First-principles data

compound & space group & system & theory & electron affinity (EA) [eV] \\
\hline
KInTe$_2$ & I4/mcm, no. 140 & (1 0 1) slab, 11.3 Å slab & PBE & 3.51 \\
Ga2Al3Sb5 & Cm & (11-20) surface, 8.7 Å film & LDA & 4.18 \\